Computed values

CaHOF in R3m, +1.6% biaxial strain in the (0001) plane, other dimensions held / r²SCAN / computed minimum direct band gap 5.424 eV
LuZrSbO6 in P312 / GGA-PBEsol / enthalpy of formation -2.69 eV per atom
CsSr₂O₆I in R-3 / r2SCAN+D4 / atomic volume 17.7 Å³ per atom
Cd₃HgS₂Te₂ in P3m1, +2% uniaxial strain along [0001], other dimensions held / Stillinger-Weber (force field) / strain energy per atom 3.277 meV atom⁻¹ / uniaxial stress (tension positive) 1.795 GPa